Pb3In2O6 [I4/mmm]; HSE06; D_calc: 8.919 g/cm3; ⟨dNN⟩: 2.187 Å; unit cell dimension a: 4.123 Å; length of lattice vector c: 20.75 Å; average distance from the Pb site to the atoms in its nearest-neighbour shell: 2.589 Å
CuMoF6 [R-3]; r²SCAN; D_calc: 4.482 g/cm3; ⟨dNN⟩: 1.951 Å; unit cell dimension a: 4.979 Å; length of lattice vector c: 14.16 Å; Cu-site bond length averaged over the 6 nearest neighbours: 2.058 Å
LiZrRhGe [F-43m]; GGA-PBEsol; D_calc: 7.696 g/cm3; ⟨dNN⟩: 2.677 Å; unit cell dimension a: 6.182 Å; Zr-site bond length averaged over the 8 nearest neighbours: 2.677 Å
Ba2PbRu3O9 [R-3m]; r²SCAN; D_calc: 7.603 g/cm3; ⟨dNN⟩: 2.159 Å; unit cell dimension a: 5.708 Å; length of lattice vector c: 21.57 Å; Pb-site bond length averaged over the 12 nearest neighbours: 2.878 Å
YLu3Cu4C4 [Pmm2]; r²SCAN; D_calc: 8.431 g/cm3; ⟨dNN⟩: 2.060 Å
Fe3Zn [Immm]; GGA-PBEsol; D_calc: 8.354 g/cm3; ⟨dNN⟩: 2.425 Å; unit cell dimension a: 2.910 Å; unit-cell edge length b: 4.002 Å; length of lattice vector c: 7.951 Å; shortest interatomic distance involving Fe: 2.409 Å
NbPt3 [Pm-3m], +1.5% uniaxial strain along [001]; r²SCAN; D_calc: 17.88 g/cm3; ⟨dNN⟩: 2.794 Å; minimum distance from Nb to its nearest neighbors: 2.794 Å; longest Nb–neighbour distance in the first coordination sphere: 2.823 Å; mean ε_trans: -0.549 %
BaSr2MgTe4 [Cmmm], P2/m-type order, 62% pairs of dissimilar atoms; HSE06; D_calc: 4.904 g/cm3; ⟨dNN⟩: 3.204 Å
MgV2ZrO6 [R3], AFM, alternating (0001) planes; r²SCAN; D_calc: 4.871 g/cm3; ⟨dNN⟩: 1.998 Å
LaGaN2 [P3121]; r²SCAN; D_calc: 6.457 g/cm3; ⟨dNN⟩: 2.053 Å; unit cell dimension a: 5.680 Å; length of lattice vector c: 6.535 Å; Ga-site bond length averaged over the 4 nearest neighbours: 1.950 Å
C8H26Al2N4 [P-1]; HSE06+D3; D_calc: 1.165 g/cm3; ⟨dNN⟩: 1.180 Å; unit cell dimension a: 6.070 Å; unit-cell edge length b: 6.835 Å; length of lattice vector c: 8.552 Å; average distance from the Al site to the atoms in its nearest-neighbour shell: 1.589 Å
Hf2GaC [R3m]; r²SCAN; D_calc: 11.20 g/cm3; ⟨dNN⟩: 2.428 Å; unit cell dimension a: 3.266 Å; length of lattice vector c: 21.12 Å; Hf-site bond length averaged over the 3 nearest neighbours: 2.261 Å
Be2Ag4SiGeS8 [Amm2]; r²SCAN; D_calc: 4.315 g/cm3; ⟨dNN⟩: 2.246 Å; unit cell dimension a: 7.113 Å; unit-cell edge length b: 7.110 Å; length of lattice vector c: 12.28 Å; S-site bond length averaged over the 4 nearest neighbours: 2.360 Å
PbSi9C2 [P3m1]; r2SCAN+rVV10; D_calc: 3.522 g/cm3; ⟨dNN⟩: 2.192 Å; unit cell dimension a: 3.795 Å; length of lattice vector c: 18.30 Å; Pb-site bond length averaged over the 4 nearest neighbours: 2.575 Å
NbPdNi2Si4 [Pm]; GGA-PBEsol; D_calc: 6.778 g/cm3; ⟨dNN⟩: 2.345 Å; unit cell dimension a: 5.289 Å; unit-cell edge length b: 3.609 Å; length of lattice vector c: 5.613 Å; angle β between the conventional lattice vectors a and c: 101.2 °
In4AlPBi4 [Imm2]; r²SCAN; D_calc: 6.588 g/cm3; ⟨dNN⟩: 2.734 Å; unit cell dimension a: 4.553 Å; unit-cell edge length b: 23.20 Å; length of lattice vector c: 6.457 Å; Bi-site bond length averaged over the 4 nearest neighbours: 2.880 Å
trichromium silicide [Pm-3n], (001) biaxial strain, ε = +1%; r²SCAN; D_calc: 6.737 g/cm3; ⟨dNN⟩: 2.308 Å; minimum distance from Cr to its nearest neighbors: 2.224 Å; longest Cr–neighbour distance in the first coordination sphere: 2.759 Å; out-of-plane strain normal to (001): -0.563 %; vs experiment: unstrained Cr3Si (Pm-3n): density 6.54 g/cm³
Hf3Cr2In3 [Immm], spins alternating (110) planes; GGA-PBEsol; D_calc: 10.95 g/cm3; ⟨dNN⟩: 2.808 Å
Mn2OsSi [F-43m]; GGA-PBEsol; D_calc: 11.46 g/cm3; ⟨dNN⟩: 2.490 Å; unit cell dimension a: 5.750 Å; Os-site bond length averaged over the 8 nearest neighbours: 2.490 Å
cadmium tin diphosphide [Pmn21]; r²SCAN; D_calc: 4.720 g/cm3; ⟨dNN⟩: 2.492 Å; vs experiment: CdSnP2 (chalcopyrite, I-42d): density 4.86 g/cm³ (from lattice constants)
WRh3 [Pm-3m]; r²SCAN; D_calc: 14.52 g/cm3; ⟨dNN⟩: 2.711 Å; unit cell dimension a: 3.833 Å; shortest interatomic distance involving W: 2.711 Å
lanthanum cobaltate [Imma]; r²SCAN; D_calc: 7.174 g/cm3; ⟨dNN⟩: 2.036 Å; unit cell dimension a: 5.370 Å; unit-cell edge length b: 7.741 Å; length of lattice vector c: 5.476 Å; Co-site bond length averaged over the 6 nearest neighbours: 1.945 Å; vs experiment: LaCoO3 (perovskite, R-3c): density 7.3 g/cm³ (from unit-cell volume)
Ti4ZnSiC2 [P-6m2]; r²SCAN; D_calc: 4.832 g/cm3; ⟨dNN⟩: 2.270 Å; unit cell dimension a: 3.048 Å; length of lattice vector c: 13.20 Å; Zn-site bond length averaged over the 12 nearest neighbours: 2.949 Å
NbVNi8 [Pmmm]; r²SCAN; D_calc: 8.951 g/cm3; ⟨dNN⟩: 2.453 Å; unit cell dimension a: 2.537 Å; unit-cell edge length b: 3.524 Å; length of lattice vector c: 12.73 Å; Nb-site bond length averaged over the 12 nearest neighbours: 2.615 Å